Calculated properties

formula  system  functional  remark  result
β-phase Si3N4 (0001) surface with areal densities of 6.0 NH2/nm² and 6.0 NH/nm²  band of the antisymmetric N-H stretch of weakly hydrogen-bonded NH2 bonded to Si (3 modes per cell) at the reacting site before the step N-H* + SiPh(OMe)3 → N-SiPh(OMe)2* + MeOH, 1.5 nm² cell  r²SCAN+rVV10  -  avg. bond length (stretching bonds) 1.011 angstrom; Cartesian interatomic force constant along the bond 41.8 eV/Å²; H···N hydrogen-bond length 2.24 angstrom
α-cristobalite SiO2(101) with a single-silanol density of 4.9 nm⁻²  band of the O-C stretch of CH3 bonded to O (the 3rd highest in wavenumber of 3 such; one mode per cell) at the reacting site before the step O-Hf(OMe)3* → O-HfH(OMe)2* + H2C=O (earlier: Hf(OMe)4 monomer binds at O-H and loses OMe as MeOH), 1.6 nm² cell  PBEsol  -  avg. bond length (stretching bonds) 1.422 angstrom
a-InGaZnO4 (6.9 OH/nm²)  band of the C-C stretch of CH3 bonded to C (mixed with the rock of CH3 bonded to C; the 2nd highest in wavenumber of 4 such; one mode per cell) at the reacting site before the step O-SiH2(NHtBu)* + H2O → O-SiH2(OH)* + tBuNH2 (earlier: SiH2(NHtBu)2 binds at O-H and loses NHtBu as tBuNH2), 1.2 nm² cell  r²SCAN+rVV10  one small patch, and a learned potential made the glass  avg. bond length (stretching bonds) 1.532 angstrom; Cartesian interatomic force constant along the bond 16.3 eV/Å²; proportion of the band due to the named motion 47 %
hydrogen-terminated silicon (100)-(2×1) with one hydrogen atom at each end of every dimer  band of the C-H stretch of CH2 bonded to C and N (the 2nd highest in wavenumber of 4 such; 3 modes per cell) at the reacting site after the step Si-H* + Hf(NEt2)4 → Si-Hf(NEt2)3* + HNEt2, 1.2 nm² cell  rev-vdW-DF2  the product may have lower forms  avg. bond length (stretching bonds) 1.111 angstrom
clean (110) surface of molybdenum  band of the symmetric Mo-Cl stretch of Cl bonded to three Mo (mixed with the symmetric W-Cl stretch of Cl bonded to Mo and W; one mode per cell) at the reacting site after the step WCl5 → WCl4* + Cl*, 1.1 nm² cell  PBEsol  the product may have lower forms  avg. bond length (stretching bonds) 2.464 angstrom
bare Ir(111)  band of the antisymmetric C-H stretch of CH3 bonded to N (the highest in wavenumber of 3 such; 2 modes per cell) at the reacting site after the step Ti(NMe2)4 → Ti(NMe2)3* + NMe2*, 1.0 nm² cell  rev-vdW-DF2  the product may have lower forms  avg. bond length (stretching bonds) 1.097 angstrom
hydroxylated m-ZrO2(001) with 7.5 bridging OH/nm²  band of the O-H stretch of weakly hydrogen-bonded OH bonded to two Zr (one mode per cell) at the reacting site after the step O-H* + MoO2Cl2 → O-MoO2Cl* + HCl, 1.1 nm² cell  PBEsol  the product may have lower forms  avg. bond length (stretching bonds) 0.981 angstrom
AlN(10-10) with NH2 and H coadsorbed one per site on all first-layer Al and N atoms respectively  band of the antisymmetric N-H stretch of weakly hydrogen-bonded NH2 bonded to Al (2 modes per cell) at the reacting site after the step N-H* + N-Hf(NH2)3* → (N)2Hf(NH2)2* + NH3 (earlier: HfCl4 binds at N-H and loses Cl as HCl, then NH3 replaces the grafted group's Cl with NH2, releasing HCl (three times)), 0.9 nm² cell  PBEsol  the product may have lower forms  avg. bond length (stretching bonds) 1.023 angstrom
a-HfO2 (6.7 OH/nm²)  band of the O-H stretch of hydrogen-bonded OH bonded to Hf (one mode per cell) at the reacting site before the step O-H* + HfCl4 → O-HfCl3* + HCl, 1.2 nm² cell  r²SCAN+rVV10  one small patch, and a learned potential made the glass  avg. bond length (stretching bonds) 0.970 angstrom; Cartesian interatomic force constant along the bond 45.8 eV/Å²; H···O hydrogen-bond length 2.19 angstrom
clean (0001) surface of ruthenium  band of the antisymmetric C-H stretch of CH3 bonded to C (6 modes per cell) at the reacting site after the step SiH3(NiPr2) → SiH3* + NiPr2*, 1.0 nm² cell  PBEsol  the product may have lower forms  avg. bond length (stretching bonds) 1.103 angstrom
hydroxylated α-Al2O3(0001) surface with 15.3 bridging OH groups per nm²  band of the Al-O stretch of OH bonded to two Al and Hf (one mode per cell) at the reacting site before the step O-HfCl3* + H2O → O-HfCl2(OH)* + HCl (earlier: HfCl4 binds at O-H and loses Cl as HCl), 1.4 nm² cell  PBEsol  -  avg. bond length (stretching bonds) 1.868 angstrom